formula  symmetry  case  theory  remark  result
indium gallium oxide (amorphous, 1 In per 5 Ga)  -  Ga atom (bonded to 6 O; 3.61 Å from the defect) at an O vacancy (charge +2; the missing O was bonded to 1 In and 3 Ga; nearest metals In at 2.0 Å, Ga at 2.2 Å, Ga at 2.4 Å, Ga at 2.8 Å and Ga at 3.3 Å)  HSE06 on r²SCAN geometries  such values missed their lab check; a learned potential made the glass; includes a lasting rearrangement of the glass  ⁷¹Ga C_Q 15.3 MHz
HI adsorbed on Mo(110) precovered with 10.7 O per nm²  -  1.12 nm² cell  RPBE//rev-vdW-DF2  the same calculation in rev-vdW-DF2 missed its lab check on clean surfaces; the layer has a lower arrangement that the search missed  adsorption energy E$_{ads}$ (negative = bound) -0.23 eV
the reaction CHNH* → CNH* + H* on Al/Sc-terminated Al3Sc(111)  -  -  harmonic transition-state theory on optB88-vdW//rev-vdW-DF2  the same calculation in rev-vdW-DF2 missed its lab check on barriers  log10(k$_1$/s⁻¹), forward step, T = 200 °C -2.1; log10(k$_1$/s⁻¹), forward step, T = 300 °C 0.6; log10(k$_1$/s⁻¹), forward step, T = 400 °C 2.5; common logarithm of the rate constant of the back reaction in s⁻¹ per site, at 300 °C and unit coverages 4.1
surface reaction CH$_3$CH(ads) + O(ads) → CH$_2$CH(ads) + OH(ads) on Rh(211)  -  -  rev-vdW-DF2  -  C-H bond length in the transition state (breaking bond) 1.36 angstrom; TS H···O distance (bond formation) 1.26 angstrom; imaginary frequency of the transition state (magnitude, rigid slab) 1408 cm-1; Bader charge on the adsorbate in the transition state (net) -0.76 e; zero-point energy contribution to the forward activation barrier -0.16 eV
one W atom on free-standing graphene with a divacancy whose 4 rim atoms are replaced by N and O in turn  -  -  rev-vdW-DF2 on r²SCAN+rVV10 geometries  the same calculation in r2SCAN+rVV10 missed its lab check  E$_{TS}$ (through-sheet penetration, free atom = 0) -3.48 eV; ΔE$_{TS}$ for passing through the sheet (ref. adatom on pristine sheet) -2.80 eV
Ta (tantalum metal)  No. 229  B_i at the pure edge dislocation, b = (1/2)⟨111⟩,, 1/2⟨111⟩(110) slip system, dislocation line along ⟨112⟩, one defect every 8.0 Å along the dislocation  r²SCAN on PBEsol geometries  this method missed its lab check  segregation energy to the dislocation, sign chosen so that positive means attraction 0.91 eV
amorphous Ga2O3  -  Ga atom (bonded to 5 O; 3.84 Å from the defect) at an O vacancy (charge +2; the missing O was bonded to 3 Ga; nearest metals Ga at 1.8 Å, Ga at 2.2 Å, Ga at 2.4 Å, Ga at 2.4 Å and Ga at 3.2 Å)  r²SCAN  not checked against measurements; a learned potential made the glass; includes a lasting rearrangement of the glass; without the cell's charged background, about 0.2 eV higher per unit of positive charge; with the core hole its sign may differ  Ga 1s binding energy shift in the initial-state approximation, relative to the Ga mean in the pristine film 0.14 eV; initial-state chemical shift of the Ga 1s XPS binding energy from the same atom's defect-free value 0.08 eV
B2 nickel monoaluminide  No. 221  Sb-on-Ni substitution (Sb$_\text{Ni}$)  GGA-PBEsol  not checked against measurements  ΔE$_f$ at a hydrostatic volume change ΔV/V$_0$ = -1.5% 263 meV; ΔE$_f$ at a hydrostatic volume change ΔV/V$_0$ = +1.5% -256 meV; change in defect formation energy at -2% biaxial strain in the (001) plane 232 meV; change in defect formation energy at +2% biaxial strain in the (001) plane -258 meV; change in defect formation energy at -1% strain under uniaxial stress along [100] 33 meV; change in defect formation energy at +1% strain under uniaxial stress along [100] -38 meV